DFT results

| formula | space group | system | functional | remark | result |
|---|---|---|---|---|---|
| F-terminated Si(100)-(2×1) (one F per dimer atom) | - | C atom (in CO; bonded to O, and to 2 Si of the surface) of reacted CO (inserted into a surface Si-Si bond), θ = 0.85 nm⁻² | PBEsol ΔSCF on r2SCAN+rVV10 geometries | not checked against measurements; other products may be lower; less sure, as electrons probably drifted into a level that the hole pulls down | C 1s binding energy shift relative to C bonded to O in gas-phase CO -4.72 eV |
| reaction Mo((CH3)3CN)2(N(CH3)2)2* → Mo((CH3)3CN)2(CH3NCH2)(N(CH3)2)* + H* on Mo(110) precovered with 3.4 N(CH3)2 per nm² | - | lateral cell area: 1.75 nm² | RPBE//rev-vdW-DF2 | the layer rearranges into a higher form than its reference, and a lower one may exist; it binds differently on the clean surface | TS energy shift, covered minus clean surface, gas-referenced 6.61 eV |
| ZrAu3 | Pmmn | (111) top surface, current along [10-1], single crystal with fully diffuse surfaces, with the a axis shorter than b | r2SCAN + a Boltzmann size-effect model | not checked against measurements; its bulk resistivity comes from a calculation that missed its lab check | resistivity of a 5 nm wide square wire at 295 K 83.4 μΩ·cm; resistivity of a 10 nm wide square wire at 295 K 59.1 μΩ·cm; resistivity of a 20 nm wide square wire at 295 K 47.5 μΩ·cm |
| gas-phase dissociation tBuCl → tBu + Cl | - | parent molecule: tert-butyl chloride | CCSD(T)//ωB97X-D3(BJ) | not checked against measurements | D_0 3.61 eV |
| Ga_B–V_N complex in free-standing monolayer h-BN | - | - | HSE06 | not checked against measurements | binding energy E_b for neutral defects (energy cost of separating the pair) 3.87 eV |
| amorphous oxide of In and Zn in the atomic ratio 1:3 | - | O atom (bonded to 4 Zn; 3.52 Å from the defect) at interstitial H (charge +1; as a hydroxyl; nearest metals Zn at 2.3 Å, Zn at 2.4 Å, Zn at 2.4 Å, Zn at 2.6 Å and Zn at 2.6 Å) | HSE06 on r2SCAN geometries | such values missed their lab check; a learned potential made the glass; the sign means little, as η is near 1 | ¹⁷O NMR quadrupolar coupling parameter C_Q -1.58 MHz |
| reaction Co(iPr-amd)* → Co(CH3CH(CH2)NC(CH3)NCH(CH3)CH3)* + H* on Co/Si-terminated CoSi(100) | - | iPr-amd: N,N'-diisopropylacetamidinate | RPBE//rev-vdW-DF2 | this method puts whole depositions too far uphill | energy of reaction with all species adsorbed separately 0.12 eV |
| an O vacancy near the interface of orthorhombic Hf0.5Zr0.5O2(100) on amorphous SiO2 | - | 5.0 Å into the amorphous SiO2 from interface 1, total charge +1, reaction: Si-H-Si → Si-Si + H on a nearby anion | HSE06 | one path at one site in one model; not checked against measurements | ΔE‡ (forward) 1.49 eV |
| an isolated pair of neutral Zr and Mo atoms | - | lowest electronic state found, relative to the separate atoms | scalar-relativistic LDA | not checked against measurements | E_int at R = 0.3 Å 10136.9 eV; E_int at R = 0.35 Å 6843.3 eV; E_int at R = 0.4 Å 4872.2 eV; E_int at R = 0.45 Å 3432.5 eV; E_int at R = 0.5 Å 2455.3 eV; E_int at R = 0.6 Å 1363.6 eV |
| quartz (silicon dioxide) | P3221, trigonal | Ir-on-Si substitution, M_tot = 2 μ_B at q = -3, M_tot = 1 μ_B at q = -4 | HISS | the spin is unsure; an unsure charge correction; such barriers missed their lab check, and real ones can be far lower | classical electron-capture energy barrier from the crossing of the configuration-coordinate curves, initial charge -3 0.03 eV; nonradiative electron capture barrier in the Marcus approximation, charge state -3 before capture 0.03 eV |
| the gas-phase reaction SiCl3(NiPr2) → SiCl3 + NiPr2 | - | - | PBE0-D3(BJ) | not checked against measurements | ΔH_diss(298 K) of the bond 378.8 kJ/mol; ΔS_rxn at 298 K and 1 bar 205 J/(mol K) |
| 4H-silicon carbide | - | defect pair of a H interstitial defect and a vacant Si site, 4H polytype, charge -2, spin 1/2, on the quasi-cubic site of Si, about C1 symmetry, nucleus: Si with 4 C at 1.83 to 1.90 Å, 1.83 Å from the atom with the most spin, the higher in isotropic coupling's size of 2 such | HSE06 | - | Voronoi atomic spin population ρ 0.004 electrons; atomic s spin population ρ_s (PAW sphere) -0.004 electrons; local p-channel spin population (PAW-sphere projection) -0.009 electrons; N_d↑ − N_d↓ in the atom's PAW sphere 0.010 electrons |